r²SCAN gives orthorhombic Mg2Pd7Sb2 in #44 a reflectivity for light of wavelength 450 nm of 49 %, a reflectivity for light of wavelength 550 nm of 58 %, a reflectivity for light of wavelength 633 nm of 60 % and a reflectivity for light of wavelength 650 nm of 61 %.
r²SCAN predicts that cubic CrMn in #221 has a reflectivity for light of wavelength 450 nm of 42 %, a reflectivity for light of wavelength 550 nm of 37 %, a reflectivity for light of wavelength 633 nm of 37 % and a reflectivity for light of wavelength 650 nm of 38 %.